First-principles data

compound & symmetry & case & functional & result \\
\hline
Sc2ZnIn & P4/mmm & +4.5% shear strain between [100] and [001] & r2SCAN & mean nearest-neighbour (NN) spacing 2.892 Å; distance from zinc to the closest atom in its first coordination shell 2.847 Å; distance from Zn to its farthest first-shell neighbor 2.940 Å \\
tetragonal WMo$_{2}$Cr & P4/mmm, #123 & - & r2SCAN & average DOS within approximately ±0.2 eV of the Fermi level 0.526 states/eV per atom; Fermi-surface average of v$_{F}$ 4.672 10⁵ m/s; Hill-averaged shear modulus G$_{H}$ 124.2 GPa; Young's modulus (Voigt–Reuss–Hill average) 324.9 GPa; elastic constant C$_{11}$ 497.7 GPa; elastic constant C$_{12}$ 165.2 GPa \\
tetragonal InGa$_{2}$Al$_{3}$P$_{6}$ & P-4m2, #115 & at 0.5 GPa & PET-OMAD-S (machine-learned potential) & lattice thermal conductivity at 300 K, averaged over x, y and z 26.81 W/(m·K); κ$_{L}$ perpendicular to c at 300 K 31.21 W/(m·K); lattice thermal conductivity parallel to c (300 K) 18.01 W/(m·K); directionally averaged lattice thermal conductivity at 300 K without isotope scattering 27.11 W/(m·K) \\
trigonal Ba$_{3}$S$_{2}$Se & P-3m1, #164 & - & r2SCAN & hole effective mass m$_{h}$* harmonically averaged over directions 0.621 m_e \\